Calculated properties

CoNi2Si6 [P-3m1], -2.4% uniaxial strain along [0001] by GGA-PBEsol => calculated band gap 0.00 eV
Na2La2Si3O10 [I4/mmm] by MACE-MPA-0 (machine-learned potential) => volume per atom 11.2 A^3/atom
Hf<sub>2</sub>CN [No. 6] by GGA-PBE => N(E) within ~0.4 eV of E<sub>F</sub> 0.224 states/eV per atom
Zr<sub>2</sub>TiSnS<sub>8</sub> [No. 10], +0.75% strain applied along the [100] axis by DFT-LDA => volume per atom 20.3 A^3/atom